First-principles data

[r2SCAN+rVV10] free-standing ZrO₂ slab (parent phase: polar orthorhombic Pca21, orientation: (111), cation layers: 5), polar axis along c, under +1.5% biaxial strain, clean surfaces (remark: not checked against measurements): in-plane stress along the 7.28 Å cell edge in the bulk crystal at the same strain (tensile positive) = 4.81 GPa, tension-positive in-plane stress of the strain-matched bulk at right angles to the 7.28 Å cell edge = 5.09 GPa, magnitude of the in-plane shear stress along the 7.28 Å cell edge in the bulk crystal at the same strain = 0.48 GPa
[ωB97M-V//ωB97X-D3(BJ)] gaseous ReO(OMe), name: methoxooxorhenium: Re 5d component of the MO hosting the attached electron after geometry relaxation of the anion = 100 %, excess-electron orbital RMS radius (optimised anion) = 1.2 Å